DFT results

When Ge2S2SeTe [#156] is calculated with r2SCAN+rVV10, the lowest optical phonon at the zone centre (negative if imaginary) is 23.57 cm⁻¹.
We ran rMS-RPBEl on CuAu3In8 [Pm-3m] and found that its volume is 22.9 Å³ per atom.
We ran PBEsol on ZnInGaSe2STe [#1] and found that its lattice constant a is 5.727 Å, its lattice constant b is 5.782 Å, its lattice constant c is 6.730 Å, its density is 5.166 g/cm³ and its mean distance to the nearest neighbour is 2.416 Å.
We ran AM05 on the titanium gold telluride Ti6AuTe2 [#189] and found that its volume is 17.8 Å³ per atom.
When the sodium scandium copper chloride NaScCu2Cl6 [#148] is calculated with AM05, the formation energy is -1.47 eV per atom.
We ran PBEsol+DMFT on Hf2AgNi [Amm2] and found that its largest lasting moment of a d shell in the paramagnet is 0.073 μB, its largest instantaneous moment of a d shell is 1.049 μB and its mass enhancement of the quasiparticles is 1.073.
When LaLuCo2Si2 [Imma] (+2.4% uniaxial strain along [100], other dimensions held) is calculated with r2SCAN, the density of states within about 0.4 eV of the Fermi level is 0.533 states/eV per atom, the energy relative to the unstrained cell is 7.474 meV/atom and the uniaxial stress, positive in tension is 4.934 GPa.
We ran r2SCAN+D3(BJ) on LuScTe2BrCl [Pmm2] (+1.5% biaxial strain in the (001) plane) and found that its lowest optical phonon at the zone centre (negative if imaginary) is 52.31 cm⁻¹.
When BaCuSi [P63/mmc] is calculated with HSE06, the density of states within about 0.2 eV of the Fermi level is 0.540 states/eV per atom.
We ran HSE06 on the actinium lutetium selenide AcLuSe3 [#63] and found that its volume is 28.0 Å³ per atom.
When Ge3Pb3C2 [#160] is calculated with r2SCAN+SOC, the formation energy is 0.56 eV per atom.
We ran HISS on Ca2N2H [#15] and found that its volume is 14.7 Å³ per atom.